Relaxed structures from a DFT study of the reaction Ge-H* + Ti(OiPr)4 → Ge-OiPr* + TiH(OiPr)3 (ligand's swap with surface hydrogen) on Ge(100)-(2×1), with one H on each dimer atom

They can include metastable forms and reference structures, such as a clean host or a free molecule. Learned potentials proposed many of the starting structures, and made any amorphous part.

A slab (C3Ge56H30O), relaxed in r2SCAN+rVV10 with the first 32 atoms held:
90
Lattice="11.3135 0 0 0 11.3135 0 0 0 30" pbc="T T F"
H 3.677 0.849 6.007
H 9.331 0.846 6
H 4.808 1.98 6.007
H 10.467 1.982 6
H 0.846 3.674 6
H 6.505 3.677 6.007
H 1.982 4.811 6
H 7.637 4.808 6.007
H 3.674 6.503 6
H 9.334 6.505 6.007
H 4.811 7.639 6
H 10.465 7.637 6.007
H 0.849 9.334 6.007
H 6.503 9.331 6
H 1.98 10.465 6.007
H 7.639 10.467 6
Ge 2.828 0 6.937
Ge 8.485 0 6.937
Ge 0 2.828 6.937
Ge 5.657 2.828 6.937
Ge 2.828 5.657 6.937
Ge 8.485 5.657 6.937
Ge 0 8.485 6.937
Ge 5.657 8.485 6.937
Ge 1.414 1.414 8.352
Ge 7.071 1.414 8.352
Ge 4.243 4.243 8.352
Ge 9.899 4.243 8.352
Ge 1.414 7.071 8.352
Ge 7.071 7.071 8.352
Ge 4.243 9.899 8.352
Ge 9.899 9.899 8.352
Ge 11.292 0.021 9.757
Ge 2.807 2.85 9.758
Ge 8.507 2.808 9.756
Ge 0.024 5.633 9.759
Ge 5.635 5.679 9.757
Ge 2.849 8.463 9.756
Ge 8.463 8.507 9.758
Ge 5.679 11.291 9.759
Ge 4.243 1.414 11.085
Ge 7.072 4.243 11.084
Ge 9.9 7.07 11.083
Ge 1.414 9.898 11.083
Ge 9.9 1.416 11.249
Ge 4.241 7.07 11.25
Ge 1.416 4.241 11.256
Ge 7.071 9.898 11.255
Ge 5.659 2.828 12.447
Ge 8.486 5.657 12.446
Ge -0.001 8.484 12.446
Ge 2.83 11.31 12.447
Ge 8.485 0.006 12.708
Ge 0.002 2.822 12.713
Ge 2.833 5.655 12.714
Ge 5.653 8.482 12.711
Ge 1.501 1.329 14.005
Ge 6.989 1.496 14.004
Ge 4.327 4.157 14.006
Ge 9.817 4.318 13.999
Ge 7.144 6.986 14.002
Ge 1.335 7.151 14.001
Ge 9.989 9.837 13.997
Ge 4.161 9.979 14.005
Ge 9.03 7.96 15.241
Ge 5.13 0.525 15.266
Ge 3.365 2.292 15.263
Ge 7.957 3.357 15.265
Ge 6.191 5.121 15.265
Ge 10.801 6.164 15.263
Ge 2.297 9.014 15.265
Ge 0.536 10.783 15.269
H 5.509 0.149 16.708
H 2.986 2.67 16.706
H 8.334 2.982 16.708
H 5.814 5.497 16.709
H 11.2 5.761 16.694
H 2.673 8.633 16.708
H 0.157 11.161 16.71
O 8.517 8.523 16.863
H 8.849 6.671 17.75
H 10.921 8.049 17.931
C 8.783 7.735 18.029
H 6.685 7.593 18.503
C 10.101 8.175 18.642
H 10.045 9.23 18.916
C 7.612 7.921 18.974
H 7.511 8.977 19.234
H 10.332 7.591 19.535
H 7.762 7.349 19.892

A molecule (C9H22O3Ti), relaxed in r2SCAN+rVV10:
35
C9H22O3Ti
H 2.89 -0.654 -1.303
Ti 1.323 -0.343 -0.673
C -1.124 2.464 -0.611
C 0.105 2.36 -1.498
C 0.853 3.676 -1.611
O 0.981 1.383 -0.968
H -1.63 1.499 -0.544
H -0.832 2.775 0.395
H -1.828 3.196 -1.01
H -0.201 2.029 -2.5
H 1.743 3.556 -2.228
H 0.216 4.44 -2.06
H 1.162 4.016 -0.621
C 2.195 -0.954 3.31
C 1.261 -0.186 2.392
C -0.193 -0.295 2.819
O 1.401 -0.692 1.077
H 2.14 -0.56 4.327
H 1.915 -2.009 3.33
H 3.223 -0.876 2.96
H 1.555 0.872 2.38
H -0.505 -1.341 2.82
H -0.835 0.259 2.132
H -0.33 0.11 3.823
C -1.947 -1.776 -2.535
C -0.851 -2.345 -1.651
C -1.352 -2.702 -0.262
O 0.201 -1.405 -1.56
H -2.747 -2.506 -2.673
H -1.547 -1.508 -3.513
H -2.371 -0.88 -2.076
H -0.434 -3.242 -2.126
H -2.124 -3.472 -0.318
H -0.534 -3.07 0.358
H -1.778 -1.819 0.22
